DFT results

| Formula | Space group | System | measured | Method | Remark | Result |
|---|---|---|---|---|---|---|
| Mn5FePt2Ni8 | P-1 | - | - | r²SCAN | - | density of states N(E) averaged over approximately EF ± 0.4 eV 0.528 states/eV per atom; spin polarization around the Fermi energy -39.88 %; maximum atom-resolved spin moment 3.794 Bohr magnetons |
| In5AlAsP5 | R3 | - | - | r²SCAN | - | E_f -0.42 eV atom⁻¹ |
| Si7C3 | I-4m2 | neutral Si vacancy (site 2 of 4), 50-atom cell | - | r²SCAN | - | average outward displacement of the defect's nearest neighbors -0.344 Å; maximum host-atom displacement 0.482 Å |
| TiAl2 | I41/amd | Hg substituting for Al (next to 6 Al and 6 Ti), 1 in 16 | - | r2SCAN+SOC | doubtful: it includes the strain energy of another functional's geometry | substitution energy 0.73 eV |
| BaCuCrAs2 (100) | I-4m2 | 6.1 Å film | - | MVS | doubtful: the cells may differ in a second way, such as a distortion that only some of them made, so their differences needn't come from the stated change | net magnetic moment μ 0.59 μB/atom |
| Hf4CuGa (101) | P4/mcc | 6.1 Å film | - | optB88-vdW | doubtful: it includes the strain energy of another functional's geometry | specific surface energy 1.96 J m⁻² |
| PbSnSe2 | - | neutral Pb-on-Se antisite (next to 3 Pb) in a sheet, 36-atom cell | - | DFT-LDA | doubtful | net spin magnetic moment per cell 0.141 Bohr magnetons; maximum atom-resolved spin moment 0.008 Bohr magnetons |
| YAgZrS4 | Imma | neutral missing Y atom, 28-atom cell | - | DFT-LDA | - | calculated largest energy gap near the Fermi level 0.564 eV; calculated ε(lowest unoccupied) − ε(highest occupied) 0.000 eV |
| Hf2MnRh | P4/mmm | substitutional Cu impurity at the Mn site, 1 in 8 | - | WC | doubtful: it includes the strain energy of another functional's geometry | substitution energy 0.57 eV |
| La5Sb3Br | P63/mcm | neutral missing La atom (8-fold site), 36-atom cell | - | r²SCAN | - | average outward displacement of the defect's nearest neighbors 0.032 Å; maximum host-atom displacement 0.113 Å |
| gadolinium digermanate | C2/m | - | - | rigid-ion Morse (force field) | - | lowest zone-centre optic mode frequency (negative when imaginary) 98.91 cm-1 |
| LaAg2Zn (11-20) | R-3m | 6.9 Å film | - | HSE12+SOC | - | density of states N(E) averaged over approximately EF ± 0.2 eV 0.547 states/eV per atom |
| BeP2 | C2/c | Br substituting for P (site 2 of 5), 1 in 32 | - | mBEEF | - | calculated largest energy gap near the Fermi level 0.408 eV; calculated ε(lowest unoccupied) − ε(highest occupied) 0.000 eV |
| RhCo (101) | I41/amd | 13.0 Å film | - | PET-OMat-S (machine-learned potential) | - | specific surface energy 2.35 J m⁻² |
| Si2C | I41/amd | (110) surface, 6.9 Å film | - | r²SCAN | - | mean NN distance 1.839 Å; geometric slab thickness excluding atomic radii 5.391 Å; min. internuclear distance 1.722 Å |
| InGaP2 | R-3m | neutral missing In atom, 32-atom cell, from the pure elements | - | DFT-LDA | doubtful: it includes the strain energy of another functional's geometry | formation enthalpy 2.38 eV |
| MgZn5SSe5 | Cm | Ga substituting for Zn (site 1 of 5), 1 in 15 | - | r2SCAN+D3(BJ) | doubtful: it includes the strain energy of another functional's geometry | substitution energy 1.65 eV |
| CdMg3S3Se | Amm2 | - | - | GGA-PBEsol | - | harmonic average of the effective mass of holes over crystal directions 0.471 m_e |
| VPd2Cu | Fmmm | Nb substituting for V, 1 in 8 | - | GGA-PBEsol | - | density of states N(E) averaged over approximately EF ± 0.4 eV 0.757 states/eV per atom; spin polarization around the Fermi energy 4.61 %; net spin magnetic moment per cell 0.532 Bohr magnetons; maximum atom-resolved spin moment 1.224 Bohr magnetons |
| Ba3Fe2ZnO9 | P-3m1 | - | - | GGA-PBEsol | - | E_f -1.92 eV atom⁻¹ |
| CdHg2S3 | Cc | (010) surface, 12.4 Å film | - | HSE | - | calculated energy gap 1.53 eV |
| CdSn2O2Br2 | C2/m | two-dimensional crystal, 1 layer | - | DFT-LDA | - | cleaving energy 0.21 J m⁻² |
| Ti3Ni2Si4 | C2/m | Co substituting for Ni, 1 in 8 | - | DFT-LDA | - | density of states N(E) averaged over approximately EF ± 0.4 eV 0.587 states/eV per atom |
| Ga3Al2As4Sb (010) | Cm | 4.1 Å film | - | HSE | - | calculated energy gap 2.27 eV |
| PtSnTe | Pca21 | - | - | BEEF-vdW | doubtful: it includes the strain energy of another functional's geometry | E_f -0.45 eV atom⁻¹ |
| Mg14GaSn | Amm2 | neutral missing Mg atom (site 5 of 7), 32-atom cell | - | r²SCAN | - | density of states N(E) averaged over approximately EF ± 0.4 eV 0.356 states/eV per atom |
| Al7As6Sb | R3m | neutral As vacancy (site 1 of 6), 42-atom cell | - | HSE | doubtful | net spin magnetic moment per cell 0.500 Bohr magnetons; maximum atom-resolved spin moment 0.040 Bohr magnetons |
| Pt3Cu4Al | R3m | Au substituting for Cu (site 3 of 4), 6.25% Au | - | GGA-PBEsol | - | density of states N(E) averaged over approximately EF ± 0.4 eV 0.588 states/eV per atom |
| SrCaAu2Zn2 (11-20) | P-3m1 | 9.0 Å film | - | HSE12s | - | density of states N(E) averaged over approximately EF ± 0.2 eV 0.489 states/eV per atom |
| Co2NiCu2 (110) | I4mm | 5.2 Å film | - | r²SCAN | - | E_vac − EF 4.60 eV |
| iridium diphosphide | P21/c | - | optical gap 1.0 eV (arsenopyrite, powder, 295 K, approximate, diffuse reflectance) | r²SCAN | - | calculated energy gap 0.72 eV |
| caesium peroxide (110) | Cmce | 13.3 Å film | - | HSE12s | - | calculated direct gap Eg,dir 2.044 eV |